{"formula": "Ge(111) capped by a monolayer of H, one on each topmost Ge", "case": "etch step Cl(g) → Cl (on its neighbour Ge), with the surface's Ge-Ge parted (the first reaction of Cl• near the Ge-Ge back bond of (*Ge)GeCl3; once the site has reacted with 2 HCl), A = 1.25 nm² per surface cell", "xc": "r²SCAN+rVV10", "remark": "its electronic state is in doubt; without the halogen atom's spin-orbit coupling", "zero-point energy correction to the reaction energy, from separated reactants to product [eV]": 0.03}
{"formula": "α-cristobalite SiO2(101) with 4.9 single silanols per nm²", "case": "etch step (*O)2SiCl2 + HCl(g) + H2O(g) → (*O)SiCl3 + *OH + H2O(g) (HCl breaking the Si-O back bond, with H2O as the proton's relay; once the site has reacted with 1 HCl), 1.63 nm² cell", "xc": "r²SCAN+rVV10", "zero-point contribution to ΔE_rxn from separated reactants to separated products [eV]": 0.13}